DFT results

Ti2N (dititanium nitride) (space group No. 166) by r2SCAN -> net magnetization 0.00 μ_B/atom